Within LC-ωPBE-D3(BJ)/SMD//B3LYP-D4, the Si-N bond-breaking reaction in wet etching of silicon nitride by aqueous H3PO4 plus H3O⁺ (cluster model Si(NHSiH3)(OH)2-NHSiH3) (3 extra explicit H2O, [preassociated etchant] = 1 M, associative mechanism) (remark: this method missed its lab check; ωB97M-V's Si-N barriers are far below those from measured etch rates) is found to have a Gibbs energy barrier at 25 °C (largest rise from the reactants or any minimum reached first, even off the path) of 30.8 kJ/mol and a log10 of the Eyring rate per bond in s⁻¹ (25 °C, 1 mol/L of preassociated etchant) of 7.4.

Within r²SCAN-D4/SMD//B3LYP-D4, the aqueous cleavage of the Ta-O bond of TaO(OH)2-OTaO(OH)2 (a cluster model of Ta2O5) by water (6 further explicit waters, in pure water, hydrolysis) (remark: this method missed its lab check; the metal has fewer neighbors than in many solids, so may react far more easily than its film; the metal may hold too few waters; ωB97M-V's barriers on metals are below measured ones; forms with a further bridge, which can be much lower, were left out) is found to have a Gibbs energy barrier at 25 °C (largest rise from the reactants or any minimum reached first) of 66.3 kJ/mol and a log10 of the Eyring rate per bond in s⁻¹ (25 °C, in pure water) of 1.2.

aqueous Sc-O scission with H3PO4 as the etching species (Sc(OH)F(H2O)-OSc(OH)2(H2O) cluster for Sc2O3) (explicit solvation by 3 further H2O, 1 mol dm⁻³ etchant, mechanism in which the metal first coordinates the new ligand) was studied in r²SCAN-D4/SMD//B3LYP-D4 (remark: this method missed its lab check; the metal has fewer neighbors than in many solids, so may react far more easily than its film; the metal may hold too few waters; ωB97M-V's barriers on metals are below measured ones; forms with a further bridge, which can be much lower, were left out), where its Gibbs energy barrier at 25 °C (largest rise from the reactants or any minimum reached first) equals 44.3 kJ/mol and its log10 of the Eyring rate per bond in s⁻¹ (25 °C, 1 mol/L of etchant) equals 5.0.

the aqueous cleavage of the Si-Si bond of SiH3-SiH3 (a cluster model of silicon) by HF2⁻ (no further explicit waters, etchant at 1 mol/L, associative path) was studied in LC-ωPBE-D3(BJ)/SMD//B3LYP-D4 (remark: this method missed its lab check; B3LYP-D4 and ωB97M-V disagree, so the saddle may be misplaced; with so few waters the barrier may be far off), where its Gibbs energy barrier at 25 °C (largest rise from the reactants or any minimum reached first) equals 88.3 kJ/mol and its log10 of the Eyring rate per bond in s⁻¹ (25 °C, 1 mol/L of etchant) equals -2.7.

the Si-Ge bond-breaking step in wet etching of SiGe (modeled by the SiH2(GeH3)-GeH3 cluster) by liquid water (no further explicit waters, etchant at 1 mol/L, direct path with no adduct) was studied in PBE0-D3(BJ)/SMD//B3LYP-D4 (remark: this method missed its lab check; ωB97M-V's barriers for Ge and SiGe are far above those from measured etch rates), where its Gibbs energy barrier at 25 °C (largest rise from the reactants or any minimum reached first) equals 163.7 kJ/mol and its log10 of the Eyring rate per bond in s⁻¹ (25 °C, in pure water) equals -15.9.

the aqueous cleavage of the Sn-O bond of Sn(OH)3-OSn(OH)3 (a cluster model of SnO2) by HF2⁻ (6 further explicit waters, etchant at 1 mol/L, a path on which the metal first binds the new group) was studied in ωB97M-V/SMD//B3LYP-D4 (remark: this method missed its lab check; the metal has fewer neighbors than in many solids, so may react far more easily than its film; the metal may hold too few waters; ωB97M-V's barriers on metals are below measured ones; forms with a further bridge, which can be much lower, were left out), where its Gibbs energy barrier at 25 °C (largest rise from the reactants or any minimum reached first) equals 60.1 kJ/mol and its log10 of the Eyring rate per bond in s⁻¹ (25 °C, 1 mol/L of etchant) equals 2.3.

Si–Si bond oxidation by H2O2 in the presence of HF in water (SiH(SiH3)F-SiH3 cluster model of Si) (3 extra waters included explicitly, relative to the preassociated etchant at 1 M, multistep oxidation path) was studied in ωB97M-V/C-PCM//B3LYP-D4 (remark: this method missed its lab check), where its Gibbs energy barrier at 25 °C (largest rise from the reactants or any minimum reached first) equals 91.2 kJ/mol and its log10 of the Eyring rate per bond in s⁻¹ (25 °C, 1 mol/L of preassociated etchant) equals -3.2.

Within PBE0-D3(BJ)/SMD//B3LYP-D4, the breaking of the Zr-O bond by HCl(aq) in zirconium silicate modeled as the cluster ZrF3-OSi(OH)3 (3 extra explicit H2O, [preassociated etchant] = 1 M, via initial coordination of the entering group to the metal) (remark: this method missed its lab check; the metal has fewer neighbors than in many solids, so may react far more easily than its film; the metal may hold too few waters; ωB97M-V's barriers on metals are below measured ones; forms with a further bridge, which can be much lower, were left out) is found to have a Gibbs energy barrier at 25 °C (largest rise from the reactants or any minimum reached first) of 45.0 kJ/mol and a log10 of the Eyring rate per bond in s⁻¹ (25 °C, 1 mol/L of preassociated etchant) of 4.9.

Within PBE0-D3(BJ)/SMD//B3LYP-D4, wet-chemical scission of the titanium silicate model compound Ti(OSiH3)2(OH)–OSiH3 at its Ti–O bond by aqueous H2O2 along a pathway that conserves the O–O bond (explicit solvation by 3 further H2O, 1 mol dm⁻³ etchant, mechanism in which the metal first coordinates the new ligand) (remark: this method missed its lab check; the metal has fewer neighbors than in many solids, so may react far more easily than its film; the metal may hold too few waters; ωB97M-V's barriers on metals are below measured ones; forms with a further bridge, which can be much lower, were left out) is found to have a Gibbs energy barrier at 25 °C (largest rise from the reactants or any minimum reached first) of 43.9 kJ/mol and a log10 of the Eyring rate per bond in s⁻¹ (25 °C, 1 mol/L of etchant) of 5.1.

Within r²SCAN-D4/SMD//B3LYP-D4, the aqueous cleavage of the Si-N bond of SiF3-N(SiH3)2 (a cluster model of silicon nitride) by F⁻ (6 further explicit waters, etchant at 1 mol/L, associative path) (remark: this method missed its lab check; ωB97M-V's Si-N barriers are far below those from measured etch rates) is found to have a Gibbs energy barrier at 25 °C (largest rise from the reactants or any minimum reached first) of 34.6 kJ/mol and a log10 of the Eyring rate per bond in s⁻¹ (25 °C, 1 mol/L of etchant) of 6.7.

aqueous Sc-N scission with HCl as the etching species (ScCl2(H2O)-NHSc(OH)2(H2O) cluster for ScN) (3 extra explicit H2O, [preassociated etchant] = 1 M, via initial coordination of the entering group to the metal) was studied in ωB97M-V/SMD//B3LYP-D4 (remark: this method missed its lab check; the metal has fewer neighbors than in many solids, so may react far more easily than its film; the metal may hold too few waters; ωB97M-V's barriers on metals are below measured ones; forms with a further bridge, which can be much lower, were left out), where its Gibbs energy barrier at 25 °C (largest rise from the reactants or any minimum reached first) equals 71.4 kJ/mol and its log10 of the Eyring rate per bond in s⁻¹ (25 °C, 1 mol/L of preassociated etchant) equals 0.3.

Within ωB97M-V/SMD//B3LYP-D4, the reaction of the WO3 model cluster WO2(OH)-OWO2OH with two molecules of HF in water that breaks the W–O bond (3 additional explicit water molecules, 1 M pre-associated etchant, alternative to the lowest pathway found, incoming group binds to the metal first) (remark: this method missed its lab check; rough, as a constrained structure stands in for a saddle; the metal has fewer neighbors than in many solids, so may react far more easily than its film; the metal may hold too few waters; ωB97M-V's barriers on metals are below measured ones; forms with a further bridge, which can be much lower, were left out) is found to have a Gibbs energy barrier at 25 °C (largest rise from the reactants or any minimum reached first) of 57.3 kJ/mol.

HF attack, with H3O⁺, on the Si-Si bond of SiH(OH)-Si in water, at an edge site of a ten-atom Si cluster capped with H that models a Si(100) surface (1 M pre-complexed etchant, +3 explicit H2O, associative route, alternative to the lowest route found) was studied in ωB97M-V/C-PCM//B3LYP-D4 (remark: this method missed its lab check), where its Gibbs energy barrier at 25 °C (largest rise from the reactants or any minimum reached first) equals 120.2 kJ/mol.

Within ωB97M-V/C-PCM//B3LYP-D4, Ge–Ge bond oxidation in GeH(GeH3)(OH)-GeH3 (a germanium cluster model) by H2SO5 in aqueous solution (3 additional explicit waters, 1 M preassociated etchant, alternative (not the lowest) path, one-step oxidation) (remark: this method missed its lab check; probably too high, as this functional overestimates saddles with a long O-O bond; ωB97M-V's barriers for Ge and SiGe are far above those from measured etch rates) is found to have a Gibbs energy barrier at 25 °C (largest rise from the reactants or any minimum reached first) of 115.6 kJ/mol.

the aqueous cleavage of the Si-Cl bond of Si(SiH3)3-Cl (a cluster model of silicon after a halogen's etch) by F⁻ (4 further explicit waters, etchant at 1 mol/L, associative path) was studied in r²SCAN-D4/SMD//B3LYP-D4 (remark: this method missed its lab check; rough, as its top isn't a saddle), where its Gibbs energy barrier at 25 °C (largest rise from the reactants or any minimum reached first) equals 28.2 kJ/mol and its log10 of the Eyring rate per bond in s⁻¹ (25 °C, 1 mol/L of etchant) equals 7.9.

aqueous Si-C hydrolysis of low-k OSG (cluster model Si(OH)3-CH3) (2 further explicit waters, in pure water, an alternative to the lowest path found, dissociative path) was studied in LC-ωPBE-D3(BJ)/SMD//B3LYP-D4 (remark: this method missed its lab check; rough, as a constrained structure stands in for a saddle), where its Gibbs energy barrier at 25 °C (largest rise from the reactants or any minimum reached first) equals 219.0 kJ/mol.

Within ωB97M-V/C-PCM//B3LYP-D4, the aqueous cleavage of the Ge-O bond of GeH(GeH3)2-OH (a cluster model of germanium) by acid hydrolysis with H3O⁺ (3 additional explicit H₂O, etchant at 1 mol L⁻¹, associative reaction path) (remark: this method missed its lab check; rough, as its top isn't a saddle) is found to have a Gibbs energy barrier at 25 °C (largest rise from the reactants or any minimum reached first) of 48.3 kJ/mol and a log10 of the Eyring rate per bond in s⁻¹ (25 °C, 1 mol/L of etchant) of 4.3.

aqueous Si-O hydrolysis of low-k OSG (cluster model Si(CH3)(OH)2-OSiH3) (1 further explicit water, in pure water, an alternative to the lowest path found, associative path) was studied in ωB97M-V/SMD//B3LYP-D4 (remark: this method missed its lab check), where its Gibbs energy barrier at 25 °C (largest rise from the reactants or any minimum reached first) equals 129.3 kJ/mol.

Within ωB97M-V/SMD//B3LYP-D4, the breaking of the Al-O bond in a cluster model of Al2O3, Al(OH)F(H2O)-OAl(OH)2(H2O), by aqueous H2O2 along a pathway that preserves the latter's O-O bond (explicit solvation by 3 further H2O, 1 mol dm⁻³ etchant, mechanism in which the metal first coordinates the new ligand) (remark: this method missed its lab check; the metal has fewer neighbors than in many solids, so may react far more easily than its film; the metal may hold too few waters; ωB97M-V's barriers on metals are below measured ones; forms with a further bridge, which can be much lower, were left out) is found to have a Gibbs energy barrier at 25 °C (largest rise from the reactants or any minimum reached first) of 50.7 kJ/mol and a log10 of the Eyring rate per bond in s⁻¹ (25 °C, 1 mol/L of etchant) of 3.9.

the SiH(OH)-Si + H2SO5 reaction (aqueous Si-Si oxidation, Si(100) modeled as an edge of the H-terminated Si10 cage) (3 additional explicit waters, 1 M preassociated etchant, alternative (not the lowest) path, one-step oxidation) was studied in r²SCAN-D4/SMD//B3LYP-D4 (remark: this method missed its lab check), where its Gibbs energy barrier at 25 °C (largest rise from the reactants or any minimum reached first) equals 67.2 kJ/mol.

Within r²SCAN-D4/SMD//B3LYP-D4, F⁻-induced Si–N bond scission in Si(NH2)2(OH)-NHSiH3 (a cluster representing silicon nitride) in water (associative alternative to the lowest reaction path identified, at 1 M etchant with 4 more explicit waters) (remark: this method missed its lab check; ωB97M-V's Si-N barriers are far below those from measured etch rates) is found to have a Gibbs energy barrier at 25 °C (largest rise from the reactants or any minimum reached first) of 65.7 kJ/mol.

Within PBE0-D3(BJ)/SMD//B3LYP-D4, the aqueous cleavage of the Si-O bond of Si(OH)F2-OSiH3 (a cluster model of SiO2) by water (6 further explicit waters, in pure water, associative path) (remark: this method missed its lab check) is found to have a Gibbs energy barrier at 25 °C (largest rise from the reactants or any minimum reached first) of 31.6 kJ/mol and a log10 of the Eyring rate per bond in s⁻¹ (25 °C, in pure water) of 7.3.

Within LC-ωPBE-D3(BJ)/SMD//B3LYP-D4, the aqueous cleavage of the Si-O bond of Si(OH)3-OGe(OH)3 (a cluster model of SiGe's oxide) by HO2⁻ (keeping its O-O bond) (3 additional explicit H₂O, etchant at 1 mol L⁻¹, associative reaction path) (remark: this method missed its lab check) is found to have a Gibbs energy barrier at 25 °C (largest rise from the reactants or any minimum reached first) of 57.5 kJ/mol and a log10 of the Eyring rate per bond in s⁻¹ (25 °C, 1 mol/L of etchant) of 2.7.

Within ωB97M-V/SMD//B3LYP-D4, aqueous silicon–hydrogen bond oxidation in the SiH(SiH3)2–H cluster model of Si with H2O2 as the oxidizer (multistep oxidation in 1 M etchant with 4 extra explicit solvent waters) (remark: this method missed its lab check) is found to have a Gibbs energy barrier at 25 °C (largest rise from the reactants or any minimum reached first) of 145.0 kJ/mol, a log10 of the Eyring rate per bond in s⁻¹ (25 °C, 1 mol/L of etchant) of -12.6 and a log10 of the second-order Eyring rate constant per bond in L mol⁻¹ s⁻¹ (25 °C, dilute limit) of -12.6.